Simulation summary

At the rev-vdW-DF2 level, cyclo-C(CH3)CH2CH2CH2CH2 adsorbed on Ir(211) shows a q_Bader(ads) of 0.00 e, a work function shift on adsorption at 1 adsorbate per 1.09 nm² of -0.96 eV and a highest-frequency harmonic mode of the adsorbate of 3018 cm-1.

According to HSE06 on r²SCAN+rVV10 geometries, (Al,Ta)-codoped Hf0.5Zr0.5O2 in the non-polar Pbcn phase, with Al on 6.25% and Ta on 6.25% of cation sites (fully relaxed, single Hf14Zr14Al2Ta2O64 SQS) (remark: not checked against measurements) has an energy relative to the polar orthorhombic Pca2_1 phase of -11.4 meV per formula unit.

At the PBE0-D3(BJ)//ωB97X-D3(BJ) level, the gas-phase ligand exchange RhCl3 + BH3 → RhHCl2 + BH2Cl (remark: not checked against measurements; a ground state's spin is unsure) shows a reaction enthalpy ΔHr (298 K) of -128.1 kJ mol⁻¹.

At the CCSD(T)//ωB97X-D3(BJ) level, the electron-induced loss of a singly charged hydrogen cation from gas-phase InH3(NH3) leaving neutral InH2(NH3) and 2 free electrons (remark: not checked against measurements) shows a thermochemical threshold at 0 K of 16.78 eV.

According to transition-state theory on rev-vdW-DF2//r²SCAN+rVV10, the reaction Hf(OiPr)4 → C12H27HfO4* + H* (by C-H scission; Hf(OiPr)4 = tetraisopropoxohafnium) at a full inhibitor layer of butanethiol (bound by BuSH → C4H9S* + ½ H2; 6.1 per nm²) on bare Cu(111) slab (lateral cell area 1.48 nm², under 10 Pa of gas) (remark: not checked against measurements; a surface atom is drawn up, over an unknown barrier; from a constrained structure, not a true saddle; the final products' energy is unknown; with estimated vibrations) has a log10 of the net rate per site in s⁻¹ at 150 °C, ignoring competing reactions of -39.7, a log10 of the net rate per site in s⁻¹ at 250 °C, ignoring competing reactions of -32.9 and a log10 of the net rate per site in s⁻¹ at 350 °C, ignoring competing reactions of -28.3.

According to transition-state theory on optB88-vdW//r²SCAN+rVV10, the reaction [C6H6N]* + HfCp2Cl2 → Cl* + [C6H6N]Hf(C5H5)2Cl (HfCp2Cl2 = dichlorobis(cyclopentadienyl)hafnium) at a full inhibitor layer of aniline (bound by aniline + OH* → C6H6N* + H2O; 4.2 per nm²), less one molecule per cell, on a-HfO2 with an OH site density of 6.7 sites/nm² (lateral cell area 1.19 nm², under 10 Pa of gas) (remark: not checked against measurements; from a constrained structure, not a true saddle; one patch of a glass that a learned potential made; with estimated vibrations) has an Arrhenius activation energy at 250 °C, relative to the adsorbed state of 1.99 eV, a log10 of the first-order rate constant for reaction of the adsorbed species, in s⁻¹, at 250 °C of -5.7, a log10 of the reverse rate constant in s⁻¹ at 250 °C of -6.4 and a log10 of the reactive sticking probability at 250 °C of -13.8.

At the LAK on r²SCAN geometries level, an O atom (bonded to 4 Zn; 2.81 Å from the defect) at an O vacancy holding one H (charge -1; as H on metal; the missing O was bonded to 2 Ga and 2 Zn; nearest metals Ga at 1.8 Å, Ga at 2.2 Å, Zn at 2.4 Å, Zn at 2.6 Å and Zn at 2.9 Å) in amorphous In-Ga-Zn oxide (In:Ga:Zn = 1:3:6) (remark: such values missed their lab check; a learned potential made the glass; metals trap two of the electrons, and in HSE06 such forms are almost never as stable as charge +1) shows a nuclear quadrupole coupling constant C_Q of ¹⁷O of 2.75 MHz.

At the DD-PBE0 on r²SCAN geometries level, Ca interstitial in a-InGaZnO4 (charge state q = +2, arithmetic mean over cells) (remark: not checked against measurements; a learned potential made the glass; a lower path may be missing) shows a barrier to diffuse 10 Å from its lowest-energy site of 3.06 eV.

At the r²SCAN+rVV10 level, BuNH2 adsorbed on Mo(110), with half a layer of O in threefold hollows (2×1) (molecular adsorption, coverage 0.89 nm⁻²) shows a total Bader charge summed over the adsorbate atoms, net of nuclear charge of 0.12 e and a Φ(with adsorbate) − Φ(without adsorbate) of -1.07 eV.

At the transition-state theory on optB88-vdW//r²SCAN+rVV10 level, the reaction Si-H* + HfCp(NMe2)3 → Si-NMe2* + HfH(C5H5)(NMe2)2 (HfCp(NMe2)3 = (cyclopentadienyl)tris(dimethylamido)hafnium) on Si(100)-2×1:H, with a single H on every dimer atom (lateral cell area 1.18 nm², under 10 Pa of gas) (remark: r2SCAN+rVV10 missed its lab check on sticking probabilities; a lower path may exist; with estimated vibrations) shows a log10 of the net rate per site in s⁻¹ at 150 °C, ignoring competing reactions of -6.7, a log10 of the net rate per site in s⁻¹ at 250 °C, ignoring competing reactions of -5.9, a log10 of the net rate per site in s⁻¹ at 350 °C, ignoring competing reactions of -5.3 and a log10 of the net rate per site in s⁻¹ at 450 °C, ignoring competing reactions of -4.9.

According to rev-vdW-DF2, the CH3CCH/Ni(111) adsorption system (remark: this method missed its lab check) has an adsorption energy (negative values indicate binding) of -2.71 eV and an energy of formation from CH4(g) and H2(g) of 2.12 eV.

According to HISS, an O vacancy holding one H in amorphous In-Ga-Zn oxide (In:Ga:Zn = 2:1:1) (remark: a learned potential made the glass; not checked against measurements; leaves out levels buried in the valence band; some of its traps are shallow in r2SCAN, and may ionise in a larger cell) has a σ of the occupied KS defect level over sites, charge -1 of 0.47 eV.